First-principles data

The reaction Si2H6(g) → SiH3* + SiH3* (dissociative adsorption; SiH3 goes to the P atom and SiH3 to the Si atom) at the two atoms of one dimer (bare Si and bare P) on Si(001)-(2×1) with all other surface sites capped by H (periodic surface cell, 2.36 nm²) was studied in r2SCAN+rVV10, where its transition-state interatomic distance of the Si–P bond made in the reaction equals 3.51 Å, its R(Si-Si) in the transition-state geometry, new bond equals 2.37 Å, its d(Si–Si) at the TS (bond cleaved) equals 2.70 Å and its lower bound on the TS imaginary frequency equals 59 cm^-1.